Computed values

r2SCAN+rVV10 with HSE06 band edges run on Ga2SbSe4 in P4/nnc, no. 126, F_Se, in the growth that favours it most finished: formation energy E_f of the defect with charge +1 for a Fermi level at the top of the valence band = 0.04 eV, formation energy E_f of the defect with charge -1 for a Fermi level at the top of the valence band = 3.15 eV
HSE06 run on GaInO4Zn in P2/m, no. 10, V_Zn, an ordered alloy (remark: the host may rearrange around v_Zn(+1); a lower state of v_Zn(+1) may be missing) finished: total magnetic moment in charge state +1 = 1 Bohr magnetons
r2SCAN+rVV10 with HSE06 band edges run on AuCl in I4_1/amd, no. 141, V_Au (remark: further charges may be stable) finished: unpaired electron count at charge 0 = 1, unpaired electron count at charge -1 = 0.00
HSE06 run on KNa2P3O9 in P-1, K vacancy (remark: further charges may be stable) finished: ε(0/−) − Ev = 0.66 eV, Ec − ε(0/−) = 6.50 eV
r2SCAN+rVV10 run on CrPSe3 in P2_1/m, no. 11, (001) facet, top layer PSe, then 2 Se finished: γ_surf = 0.16 J/m^2
r2SCAN with HSE06 band edges run on NaLi3SiO4 in I41/a, Li on Si's site finished: emission FWHM at 300 K for electron capture in charge state 0 = 0.82 eV
HSE06 run on 2H-MoS2 in P6_3/mmc, no. 194, Fe_i finished: ε(2+/+) − Ev = 0.48 eV, Ec − ε(2+/+) = 0.98 eV, ε(+/0) − Ev = 1.28 eV, Ec − ε(+/0) = 0.18 eV
r2SCAN run on AuMgSr in Pnma, no. 62, (001) facet, top layer Sr, then Au finished: outward relaxation of surface Sr atoms relative to the slab center = 0.10 Å
r2SCAN run on CuAu-I ordered InGaAs2 in P-4m2, C on As's site next to Sn on In's site, an ordered alloy finished: binding energy Eb (positive if bound) for C_As (q = -1) + Sn_In (q = +1) -> (C_As–Sn_In) (q = 0) = 0.30 eV
r2SCAN+rVV10 run on Cu(SCN)2 in P-1, (100) surface, ending in S over C finished: computed surface band gap = 0.90 eV
r2SCAN+rVV10 run on Te2V in C2/m, no. 12, neutral v_Te, Te-rich finished: ΔEf = 1.57 eV
r2SCAN with HSE06 band edges run on HgP14Pb in Pnma, no. 62, C_P, site 4c at 0.09 0.25 0.39, in the growth that favours it most (remark: further charges may be stable) finished: E_form (EF at midgap) = 1.71 eV
HSE06 run on Si-I, Si_i-As_Si complex finished: binding energy Eb (positive if bound) for Fermi level at the valence band maximum = -0.74 eV
r2SCAN+rVV10 run on rock salt AsTh, (100) facet, top layer AsTh, then AsTh finished: outward relaxation of surface Th atoms relative to the slab center = -0.16 Å, outward relaxation of surface As atoms relative to the slab center = 0.15 Å
r2SCAN+rVV10 with HSE06 band edges run on zinc blende TeZn, Ta_Zn finished: emission bandwidth at 300 K for hole capture by a center of charge 0 = 0.26 eV
PBE0 run on alpha-Al2O3, Ge_Al-F_O complex (remark: some electrons of F_O–Ge_Al(-3) may be the host's own) finished: metastable ε(2−/3−) − Ev = 7.72 eV
r2SCAN run on AsCoNb in Pnma, no. 62, (210) facet, top layer As, then Nb finished: work function Φ = 4.31 eV
r2SCAN run on brannerite-type O6V2Zn, neutral v_Zn, Zn-rich finished: net moment change = 0.0 Bohr magnetons
DD-RSH-CAM run on BaSm2PtO5 in P4/mbm, Pm on Sm's site (remark: 4f levels left out) finished: ε(0/−) − Ev = 4.07 eV, Ec − ε(0/−) = 0.78 eV
r2SCAN run on Cu4Si in I4/m, no. 87, (121) facet, top layer Cu4Si, then Cu4Si finished: outward relaxation of surface Cu atoms relative to the slab center = 0.00 Å, outward relaxation of surface Si atoms relative to the slab center = 0.02 Å
HSE06 run on CdGa4P4S in R3m, no. 160, (11-20) facet, top layer CdGa4P4S, then CdGa4P4S, from the bulk band edges finished: EA = 3.41 eV
r2SCAN run on AuF6Ru in R-3, no. 148, (11-20) facet, top layer F, then F finished: outward relaxation of surface F atoms relative to the slab center = 0.10 Å
HSE06 run on monoclinic O2Zr in P2_1/c, no. 14, Sc_Zr-Sc_Zr complex finished: total magnetic moment in charge state 0 = 0 Bohr magnetons, total magnetic moment in charge state -2 = 0 Bohr magnetons
r2SCAN run on La6MoO12 in R-3, no. 148, neutral V_La, La-rich finished: ΔEf without atomic relaxation = 14.95 eV, net moment change = 1 Bohr magnetons
PBE0 run on ferroelectric orthorhombic HfO2, V_O-Y_Hf complex finished: ε(2+/+) − Ev = 0.73 eV, ε(+/0) − Ev = 4.26 eV, ε(0/−) − Ev = 4.81 eV, ε(−/3−) − Ev = 5.88 eV
r2SCAN run on Ho2InPd2 in P4/mbm, no. 127, (100) facet, top layer In, then Pd finished: work function Φ = 4.15 eV
r2SCAN with HSE06 band edges run on GaO6Sc3 in R-3, no. 148, F_O, site 18f at 0.03 0.21 0.4, in the growth that favours it most finished: formation energy E_f of the defect with charge +1 for a Fermi level at the top of the valence band = -2.97 eV
CCSD(T) embedded in RPA+ run on 3C-CSi, P_i migration, 3+ charge state (remark: In r2SCAN a form with the displaced host atom further from the guest, or the host further rearranged, lies up to 0.5 eV below the lowest compact form; this method missed its lab check) finished: migration energy for three-dimensional diffusion = 1.81 eV
r2SCAN run on MnPt8 in I4/mmm, (301) surface, ending in MnPt8 over MnPt8 finished: mean in-plane tensile surface stress = 4.2 N/m
r2SCAN+rVV10 with HSE06 band edges run on Ag2HgSnSeS3 in Cm, Se vacancy, in the growth that favours it most (remark: further charges may be stable) finished: formation energy E_f of the defect with charge +2 for a Fermi level at the top of the valence band = 1.60 eV, formation energy E_f of the defect with charge +1 for a Fermi level at the top of the valence band = 1.30 eV, formation energy E_f of the defect with charge 0 for a Fermi level at the top of the valence band = 1.19 eV
r2SCAN+rVV10 run on PSSe3Y in P-1, no. 2, (011) facet, top layer Se (out of YSe), then Se, P, Y (out of YSe) and S, from the bulk band edges finished: ionization energy = 6.19 eV
r2SCAN run on BxGa1−xP (x = 0.969) in F-43m, no. 216, randomly mixed alloy finished: mean B–P NN distance = 1.97 Å, mean Ga–P NN distance = 2.21 Å